With r²SCAN, we obtain for Sr₃Be₂O₅ (space group P2₁/c) a bulk modulus K of 73 GPa.

With r²SCAN, we obtain for Sc5Zn3 (space group P4/mmm) a bulk modulus K of 72 GPa.